Computed values

1. molybdenite (MoS2) (space group P6_3/mmc), C on the S site, net spin 0 μB at charge 0 and 1 μB at charge -1: HSE06 + one-dimensional multiphonon theory (remark: other routes probably dominate; such values missed their lab check badly, and real capture can be far faster) direct multiphonon hole capture cross-section at 150 K, charge state -1 5.9e-19 cm², direct multiphonon hole capture cross-section at 450 K, charge state -1 9.5e-18 cm², direct multiphonon hole capture coefficient at 300 K for the defect in charge state -1 3.1e-11 cm³/s, apparent activation energy Eσ for hole capture at charge -1, from the cross-section near 300 K 0.08 eV